Simulation summary

1. tetragonal indium gallium telluride (InGaTe₅) (I4̄), temperature: 600, bands: hse06, carriers: electrons, doping: 19: r²SCAN's bands fitted to HSE06's (with spin-orbit coupling) band gap used in the calculation (HSE06 with spin-orbit coupling) 1.45 eV
2. 2H-MoTe2 (P63/mmc): r²SCAN's bands fitted to HSE06's (with spin-orbit coupling) band gap used in the calculation (HSE06 with spin-orbit coupling) 1.16 eV
3. orthorhombic Sn₂Se₃ (tin sesquiselenide) (Pnma), temperature: 600, bands: hse06, carriers: electrons, doping: 19: r²SCAN's bands fitted to HSE06's (with spin-orbit coupling) band gap used in the calculation (HSE06 with spin-orbit coupling) 0.64 eV
4. rhombohedral Ge₃Ir₂Te₃ (R3̄), temperature: 300, bands: hse06, carriers: holes, doping: 19: r²SCAN's bands fitted to HSE06's (with spin-orbit coupling) band gap used in the calculation (HSE06 with spin-orbit coupling) 0.90 eV
5. orthorhombic silicon diarsenide (Pbam), temperature: 300, bands: hse06, carriers: holes, doping: 19: r²SCAN's bands fitted to HSE06's (with spin-orbit coupling) band gap used in the calculation (HSE06 with spin-orbit coupling) 1.73 eV
6. tetragonal AgCuZn₂Au₂Si₂Te₈ (P4̄), temperature: 600, bands: hse06, carriers: holes, doping: 19: r²SCAN's bands fitted to HSE06's (with spin-orbit coupling) band gap used in the calculation (HSE06 with spin-orbit coupling) 0.90 eV
7. monoclinic Ga₂Se₃ (gallium sesquiselenide) (C2/m), temperature: 900, bands: hse06, carriers: holes, doping: 19: r²SCAN's bands fitted to HSE06's (with spin-orbit coupling) band gap used in the calculation (HSE06 with spin-orbit coupling) 2.70 eV
8. CsGaP2 (Cmme): r²SCAN's bands fitted to HSE06's (with spin-orbit coupling) band gap used in the calculation (HSE06 with spin-orbit coupling) 1.00 eV
9. cubic ordered CdTe₀.₈₇₅Se₀.₁₂₅ (F4̄3m): r²SCAN's bands fitted to HSE06's (with spin-orbit coupling) band gap used in the calculation (HSE06 with spin-orbit coupling) 1.12 eV
10. monoclinic YGeSbTe₄ (Cm): r²SCAN's bands fitted to HSE06's (with spin-orbit coupling) band gap used in the calculation (HSE06 with spin-orbit coupling) 0.77 eV
11. rhombohedral ordered Cd₀.₈Zn₀.₂Te (R3m): r²SCAN's bands fitted to HSE06's (with spin-orbit coupling) band gap used in the calculation (HSE06 with spin-orbit coupling) 1.39 eV
12. tetragonal cesium gallium telluride (CsGa₅Te₈) (I4̄m2), temperature: 600, bands: hse06, carriers: holes, doping: 19: r²SCAN's bands fitted to HSE06's (with spin-orbit coupling) band gap used in the calculation (HSE06 with spin-orbit coupling) 1.23 eV
13. NaMgSb (P4/nmm), temperature: 900, bands: hse06, carriers: holes, doping: 19: r²SCAN's bands fitted to HSE06's (with spin-orbit coupling) band gap used in the calculation (HSE06 with spin-orbit coupling) 1.37 eV
14. Y2Bi4O8Te (P4/mmm), temperature: 900, bands: hse06, carriers: electrons, doping: 19: r²SCAN's bands fitted to HSE06's (with spin-orbit coupling) band gap used in the calculation (HSE06 with spin-orbit coupling) 0.50 eV
15. tetragonal Ag₂ZnGeTe₄ (I4̄), temperature: 900, bands: hse06, carriers: holes, doping: 19: r²SCAN's bands fitted to HSE06's (with spin-orbit coupling) band gap used in the calculation (HSE06 with spin-orbit coupling) 0.68 eV
16. rhombohedral Bi2Te3 (R-3m), temperature: 300, bands: hse06, carriers: electrons, doping: 19: r²SCAN's bands fitted to HSE06's (with spin-orbit coupling) band gap used in the calculation (HSE06 with spin-orbit coupling) 0.10 eV